First-principles data

| crystal | space group | case | functional | remark | IP [eV] |
|---|---|---|---|---|---|
| Y2CS (11-20) | P63/mmc | 9.2 Å film | r²SCAN | - | 3.3 |
| FrAuSe | Cmcm | (100) surface, 3.6 Å film | HSE06 | - | 4.2 |
| 2H delafossite AlCuO2 (10-10) | - | 12.3 Å film | N12-SX | - | 5.2 |
| NaLiBe2As2 | P-3m1 | (11-20) surface, 5.7 Å film | PBEsol | - | 4.6 |
| AlSiCN (11-20) | P3m1 | 10.8 Å film | MVS | - | 5.6 |
| Sr4CaS5 | I4/mmm | (100) surface, 8.4 Å film | optB88-vdW | - | 4.4 |
| LiFeO3 | Pnna | (100) surface, 4.8 Å film | r2SCAN+rVV10 | not the ground state | 7.0 |
| SnPb2S3 | - | (100) surface slab, about 8 Å thick ({110} on the underlying cubic axes), with Zn for the outermost Pb | LDA+U | - | 5.2 |